First-principles data

According to r2SCAN+rVV10, the etch step (*Ge)(*Si)(*SiH)GeH + HCl(g) → (*Ge)(*Si)GeHCl + *SiH2 (HCl breaking the Ge-Si dimer bond) on Si0.5Ge0.5(100)-(2×1), with one H on each dimer atom (at the Ge that starts bonded to H at 1.54, Si at 2.40, Si at 2.46 and Ge at 2.44 Å, whose 2.46 Å bond breaks, 1.22 nm² cell) (remark: one random arrangement of the alloy) has a length of the newly formed Ge–Cl bond in the product of 2.18 Å and a length of the newly formed Si–H bond in the product of 1.48 Å.